Simulation summary

monoclinic (P21/c) ZrO2 with Lu on 12.5% of the cation sites and Nb on 12.5% of the cation sites, stress-free, one quasi-random Zr24Lu4Nb4O64 cell by DFT (r2SCAN) (remark: not checked against measurements) -> mean optical permittivity 4.95
two-atom system of uncharged Rb and Ta in free space, lowest electronic state found, head-on collision, vs. center-of-mass energy by scalar-relativistic CCSD(T) (remark: not checked against measurements; lacks spin-orbit coupling, which matters here) -> distance of closest approach (at 10 eV) 1.783 Å, distance of closest approach (at 30 eV) 1.499 Å, distance of closest approach (at 100 eV) 1.192 Å
Si(100)-(2×1), with one H on each dimer atom, band of the symmetric Si-Cl stretch of Cl bonded to Si (mixed with the Si-Si stretch of Si bonded to C, two Cl and Si; one mode per cell) at the reacting site after the step Si-H* + Si(nPr)Cl3 → Si-Si(nPr)Cl2* + HCl, 1.2 nm² cell by rev-vdW-DF2 (remark: not checked against measurements; the product may have lower forms) -> infrared intensity (per cell, field normal to the surface) 12 km/mol
baddeleyite-type HfO2, Ru interstitial defect, μ_tot(q = +1) = 1 μB, μ_tot(q = 0) = 0 μB by HISS (remark: this method missed its lab check) -> transition level above valence band (+1/0) 4.71 eV, transition level below conduction band (+1/0) 1.86 eV
Si dangling bond (backed by three Si) with added OH near the interface of HfO2 on Si(001), 0.7 Å deep in Si, interface 2, bottom Si(001)/HfO2 interface by DFT (r2SCAN) (remark: one site in one model; the passivant also bonds to other atoms; this method missed its lab check) -> O-H bond length (charge state 0) 1.025 Å, harmonic O-H stretch wavenumber (charge state 0) 2562 cm-1, harmonic O-D stretch wavenumber (charge state 0) 1865 cm-1
CF3OCFCF + F dissociation channel of the isolated CF3OCF=CF2 molecule, parent molecule: perfluoro(methyl vinyl ether) by PBE0-D3(BJ)//ωB97X-D3(BJ) (remark: not checked against measurements) -> bond dissociation energy at 0 K 5.38 eV
wurtzite AlN co-doped with Mg (25% of cation sites) and Ta (12.5% of cation sites), zero stress, one Al30Mg12Ta6N48 SQS supercell, coherent switching path through the planar layered-hexagonal structure by DFT (r2SCAN) (remark: not checked against measurements) -> switching barrier 78.5 meV per formula unit, energy of the reversed state relative to the start, with the dopants left in place -0.4 meV per formula unit, spontaneous polarization (half the charge switched along c) 122.4 μC/cm²
bare Pt(111), reaction C5H14NSi* + H2 → SiMe3(NMe2) + H* at a full inhibitor layer of (dimethylamino)trimethylsilane (bound by SiMe3(NMe2) → SiC5H14N* + ½ H2; 1.8 per nm²), 1.67 nm² cell, gas at 10 Pa by transition-state theory on rev-vdW-DF2//r²SCAN+rVV10 (remark: r2SCAN+rVV10 missed its lab check on layers' densities and losses) -> Arrhenius activation energy of the reaction from the adsorbed state (250 °C) 0.28 eV, log10 of the rate constant of the reaction from the adsorbed state in s⁻¹ (250 °C) 9.6, log10 of the reverse rate constant in s⁻¹ (250 °C) 6.0, Arrhenius activation energy of desorption of the gaseous product (250 °C) 0.92 eV, log10 of the rate constant of desorption of the gaseous product in s⁻¹ (250 °C) 9.8, log10 of the reaction probability per collision (250 °C) -4.4